DFT results

Sr2Pd4ZnP3 (C222) was studied in r2SCAN+SOC, where its near-Fermi-level density of states (DOS, window half-width ≈ 0.4 eV) equals 0.451 states/eV per atom.

Within SOGGA, neutral Rh_Sn in Rh4 Sc5 Sn1 (P4/mmm, tetragonal) (40-atom supercell) is found to have a near-Fermi-level density of states (DOS, window half-width ≈ 0.4 eV) of 0.464 states/eV per atom.

Ag3 Al4 Cu1 Pt2 Rh2 Ti4 (I-42m, tetragonal) was studied in r²SCAN, where its near-Fermi-level density of states (DOS, window half-width ≈ 0.4 eV) equals 0.552 states/eV per atom and its ΔE_mix vs. P-4m2 Ti2RhPtCu2Al2 and P-4m2 Ti2RhPtAg2Al2 equals 5.016 meV per atom.

Ga8 Ir2 Ni1 Pt1 Sr4 (Cm, monoclinic) was studied in GGA-PBEsol, where its near-Fermi-level density of states (DOS, window half-width ≈ 0.4 eV) equals 0.488 states/eV per atom and its ΔE_mix vs. Amm2 Sr2IrPtGa4 and Amm2 Sr2IrNiGa4 equals 0.792 meV per atom.

Within BEEF-vdW, Au1 Ge1 Zr4 (P4/mcc, tetragonal) is found to have a near-Fermi-level density of states (DOS, window half-width ≈ 0.4 eV) of 0.986 states/eV per atom.

In_Ga in Ga1 Sc1 Zn2 (P4/mmm, tetragonal) (1 in every 8 substituted) was studied in r²SCAN, where its near-Fermi-level density of states (DOS, window half-width ≈ 0.4 eV) equals 0.511 states/eV per atom.

Bi1 Pd6 Ti1 (P4/mmm, tetragonal) was studied in rev-vdW-DF2, where its near-Fermi-level density of states (DOS, window half-width ≈ 0.4 eV) equals 0.544 states/eV per atom.

Within r2SCAN+rVV10, neutral V_S (site 5 of 5) in Pt5 S5 Se4 Te1 (P3m1, trigonal) (45-atom supercell) is found to have a near-Fermi-level density of states (DOS, window half-width ≈ 0.4 eV) of 0.250 states/eV per atom.

I substituting for Se (site 2 of 4) in TaMo4S6Se4 (Cm) (1 in 8) was studied in r2SCAN+D3(BJ), where its near-Fermi-level density of states (DOS, window half-width ≈ 0.4 eV) equals 0.147 states/eV per atom.

B2 Ir1 Ru1 Y1 (I-4m2, tetragonal) was studied in GGA-PBEsol, where its near-Fermi-level density of states (DOS, window half-width ≈ 0.4 eV) equals 0.327 states/eV per atom.

Within optB88-vdW, I_Te (site 2 of 3) in 1T'-tantalum ditelluride (C2/m, monoclinic) (1 in every 18 substituted) (remark: doubtful: the cells may differ in a second way, such as a distortion that only some of them made, so their differences needn't come from the stated change) is found to have a near-Fermi-level density of states (DOS, window half-width ≈ 0.4 eV) of 0.387 states/eV per atom.

Ni1 Sc3 Zn2 (C2/m, monoclinic) was studied in r2SCAN+rVV10, where its near-Fermi-level density of states (DOS, window half-width ≈ 0.4 eV) equals 0.659 states/eV per atom.

Co2 Ta1 (Fd-3m, cubic) was studied in GGA-PBEsol, where its near-Fermi-level density of states (DOS, window half-width ≈ 0.4 eV) equals 1.392 states/eV per atom, its spin polarization near E_F equals -11.03 % and its max. atomic spin moment m_s equals 0.321 Bohr magnetons.

Ca1 Ga1 Pd6 Sr1 (Cm, monoclinic) was studied in GGA-PBEsol, where its near-Fermi-level density of states (DOS, window half-width ≈ 0.4 eV) equals 0.399 states/eV per atom, its Voigt–Reuss–Hill shear modulus equals 36.86 GPa, its Hill-averaged Young's modulus equals 99.43 GPa, its highest Gamma-point phonon wavenumber of the calculated cell equals 268.6 cm⁻¹, its ΔE_mix vs. C2/m Ca2Pd6Ga and C2/m Sr2Pd6Ga equals 3.295 meV per atom and its ν (Hill average) equals 0.349.

Within r2SCAN+D4, In_Cu (site 1 of 2) in luzonite Cu3AsS4 (1 in every 12 substituted) is found to have a near-Fermi-level density of states (DOS, window half-width ≈ 0.4 eV) of 0.265 states/eV per atom.

Neutral V_W (next to 7 Ta and 1 W) in Ta13 W3 (Amm2, orthorhombic) (32-atom supercell) was studied in r²SCAN, where its near-Fermi-level density of states (DOS, window half-width ≈ 0.4 eV) equals 1.085 states/eV per atom.